Simulation summary

At the DFT (r2SCAN) level, an O atom (bonded to 1 Ga and 3 Zn; 3.59 Å from the defect) at interstitial H (charge -1; as a hydroxyl; nearest metals Zn at 2.4 Å, Ga at 2.4 Å, Zn at 2.5 Å, Zn at 2.7 Å and Zn at 2.7 Å) in amorphous Ga-Zn oxide (Ga:Zn = 1:5) (remark: such values missed their lab check; a learned potential made the glass; metals trap two of the electrons, and in HSE06 such forms are almost never as stable as charge +1; includes a lasting rearrangement of the glass) shows a quadrupole coupling C_Q of ¹⁷O of -3.87 MHz and a field-gradient asymmetry η of 0.89.
According to r2SCAN+rVV10, the etch step (*Si)(*SiH)Si(OH)2 + H2O(g) + H2O(g) → (*SiH)Si(OH)3 + *SiH + H2O(g) (H2O breaking the Si-Si back bond, with a second H2O as the proton's relay; once the site has reacted with 1 H2O) on H-terminated Si(110) (one H per surface Si atom) (1.25 nm² cell) (remark: its k-points omit Γ, so the gap may be too wide) has a highest occupied level of the slab (before the step, relative to vacuum) of -5.18 eV, a lowest unoccupied level of the slab (before the step, relative to vacuum) of -3.14 eV, a highest occupied level of the slab (after the step, with any gaseous product gone, relative to vacuum) of -5.14 eV and a lowest unoccupied level of the slab (after the step, with any gaseous product gone, relative to vacuum) of -3.03 eV.
At the PBEsol on HSE06 geometries level, Ga on P's site in zinc-blende GaP (F-43m) (charge 0, spin 1, about C3v symmetry, nucleus: P with 4 Ga at 2.36 to 2.37 Å, 3.86 Å from the atom with the most spin, mean of 6 alike) (remark: the ground state is unsure) shows a net spin on the atom (in its Voronoi cell) of 0.066 electrons.
At the r2SCAN with semicore states level, an O atom (bonded to 3 Ga at 1.86 to 2.01 Å) in amorphous In-Ga oxide (In:Ga = 1:5) (defect-free, quenched sample 7) (remark: such values missed their lab check; a learned potential made the glass) shows a quadrupole coupling C_Q of ¹⁷O of 6.60 MHz.
At the DD-PBE0 on HSE06 geometries level, a complex of a substitutional Sr impurity at the Hf site and a substitutional F impurity at the O site in ordered Hf0.5Zr0.5O2 (No. 7) (polar orthorhombic phase, Hf and Zr in alternate (001) planes, charge 0, spin 1/2, on the O site with 2 Hf and 1 Zr at a mean 2.11 Å, about C1 symmetry, nucleus: Hf with 7 O at 2.01 to 2.25 Å, 2.19 Å from the atom with the most spin) (remark: this charge is never the stable one; the defect's images may have set the spin's place) shows a net spin on the atom (in its Voronoi cell) of -0.018 electrons.
According to r2SCAN on r2SCAN+rVV10 geometries, the reaction Si-O + HBr → Si-Br + H-O of one molecule with one Si-O bond in non-crystalline MgSiO3 (at one 1.64 Å bond picked for a low transition state, with the attacked Si bonded to 4 O, and the leaving O to 1 Si and 2 Mg at angles of 116° and 134° to the bond) (remark: barely checked against measurements; a learned potential made the glass; other bonds change too; probably about 0.2 eV too low, to judge by coupled cluster on molecules; the search is unsure in glasses with a metal; the highest of 2 saddles; includes the molecule's move from another atom, where it may react more easily; next to no barrier is left with zero-point energy; a higher saddle may lie on the way) has an activation barrier (from the molecule's lowest state beside the bond) of 0.04 eV.
At the BEEF-vdW + harmonic transition-state theory on rescaled rev-vdW-DF2 geometries and vibrations level, outward diffusion of H at the stepped Rh(211) surface (1.4 H atoms/nm², from its most stable site 2.15 to 4.3 Å deep to that up to 2.15 Å deep, no tunneling) (remark: the same calculation in rev-vdW-DF2 missed its lab check) shows a log10 of the rate constant in s⁻¹ (200 °C) of 7.7, a log10 of the rate constant in s⁻¹ (300 °C) of 8.5 and a log10 of the rate constant in s⁻¹ (400 °C) of 9.2.
According to LAK on r2SCAN geometries, an O atom (bonded to 3 In and 1 Zn; 2.77 Å from the defect) at an O vacancy (charge +2; the missing O was bonded to 4 In; nearest metals In at 2.3 Å, In at 2.4 Å, In at 2.5 Å, In at 2.6 Å and Ga at 3.5 Å) in amorphous mixed oxide of indium, gallium and zinc in the atomic proportions 3:1:2 (remark: such values missed their lab check; a learned potential made the glass) has a quadrupole coupling C_Q of ¹⁷O of 3.36 MHz.
At the r2SCAN+rVV10 level, the reaction O-H* + GeCl4 → O-GeCl3* + HCl (first ligand exchange) on hydroxylated α-Al2O3(0001) with 15.3 bridging OH per nm² (1.37 nm² cell) shows a highest occupied level of the slab (before the step, relative to vacuum) of -5.57 eV, a lowest unoccupied level of the slab (before the step, relative to vacuum) of -0.60 eV, a highest occupied level of the slab (after the step, with any gaseous product gone, relative to vacuum) of -6.11 eV and a lowest unoccupied level of the slab (after the step, with any gaseous product gone, relative to vacuum) of -2.79 eV.
According to LAK on r2SCAN geometries, an O atom (bonded to 3 In and 1 Ga at 1.94 to 2.22 Å) in amorphous In-Ga mixed oxide with a molar In-to-Ga ratio of 3:1 (defect-free, quenched sample 5) (remark: such values missed their lab check; a learned potential made the glass) has a quadrupole coupling C_Q of ¹⁷O of -1.53 MHz.
At the r2SCAN+rVV10//rev-vdW-DF2 level, the reaction CH3F* → CH3* + F* on Si/Ti-terminated Ti5Si3(0001) (remark: not checked against measurements; run without spin, with rev-vdW-DF2's change with spin added; the program warned about an electronic state) shows a reaction energy (each species adsorbed separately) of -4.10 eV.
At the harmonic transition-state theory on r2SCAN+rVV10//rev-vdW-DF2 level, the elementary step Ta(CH3O)(NH3)* → Ta(CH3O)(NH2)* + H* on the N-terminated (10-11) surface of ε-phase TaN (remark: the same calculation in rev-vdW-DF2 missed its lab check on barriers) shows a log10 of the forward rate constant in s⁻¹ (200 °C) of 8.3, a log10 of the forward rate constant in s⁻¹ (300 °C) of 9.0, a log10 of the forward rate constant in s⁻¹ (400 °C) of 9.6 and a log10 of the backward rate constant in s⁻¹ (300 °C, per site at unit coverages) of -5.7.
At the DFT (r2SCAN) level, a substitutional C impurity at the O site in MgO (net spin 0 μB at charge +6 and 1 μB at charge +5) (remark: it has rearranged away from the named sites; one charge is never the lowest (negative U); an unsure charge correction; one charge would lose its carrier to a band; from an extrapolated curve; such values missed their lab check) shows a relaxation energy (charge +6, from the geometry of charge +5) of 2.12 eV and a Huang Rhys factor (charge +6, from the geometry of charge +5) of 31.
According to DFT (PBEsol), the band of the Si-O stretch of O bonded to Si and Zn (one mode per cell) at the reacting site after the step Zn-O-H* + Hf(NMe2)4 → Zn-O-Hf(NMe2)3* + HNMe2 (earlier: ZnMe2 binds at O-H and loses Me as CH4, then H2O replaces the grafted group's Me with OH, releasing CH4) on α-cristobalite SiO2(101) with 4.9 single silanols per nm² (1.6 nm² cell) (remark: not checked against measurements; the product may have lower forms) has an infrared intensity (per cell, field normal to the surface) of 210 km/mol.
At the HSE06+D3(BJ)//r2SCAN+rVV10 level, Zn on 1L 1T-PtSe2 (one adsorbed atom) (remark: the same calculation in r2SCAN+rVV10 missed its lab check on metal adatoms) shows an adsorption energy from the free atom (negative if bound) of -0.334 eV.
According to DFT (PBEsol), isolated Pt(ads) on biaxially strained Au(111) (ε = −1.5%, compressive) (remark: not checked against measurements) has a hopping diffusion barrier in the easiest direction of 0.137 eV.